formula & theory & remark & binding energy of the free neutral atom to the sheet (positive if bound) [eV] \\
\hline
Cl adatom on freestanding monolayer 1T-SnSe$_2$ & r2SCAN+rVV10 & not checked against measurements & 1.07 \\
interstitial N inside the layer in free-standing monolayer WSi2N4 & HSE06 & the same atoms are lower as another defect; not checked against measurements & -1.48 \\